DFT results

Q: What does RPBE on r2SCAN geometries give for an Pt atom occupying an Ru site in amorphous Ru37Ta37N26 (mean over sites) (remark: not checked against measurements; a learned potential made the glass; only 1 site gave a value; sites were chosen for an easy hop of the host's atom)?
A: The vacancy binding energy, Eb, with a neighbouring Ru vacancy (positive if attractive) is 0.10 eV and the difference in vacancy-mediated diffusion activation energy from Ru self-diffusion, taken as barrier difference less vacancy binding energy is -0.51 eV.

Task: estimate the RPBE on r2SCAN geometries result for an Pd atom occupying an Ru site in amorphous Ru37Ta37N26 (mean over sites) (remark: not checked against measurements; a learned potential made the glass; only 2 sites gave a value; sites were chosen for an easy hop of the host's atom).
Answer: vacancy binding energy, Eb, with a neighbouring Ru vacancy (positive if attractive) 0.03 eV